Simulation summary

## monoclinic hafnia
DFT-PBE results
relative energy (fluorite-type polymorph taken as zero): -89.80 meV/atom

## anatase-type zirconium dioxide
DFT-PBEsol results
relative energy (fluorite-type polymorph taken as zero): 50.59 meV/atom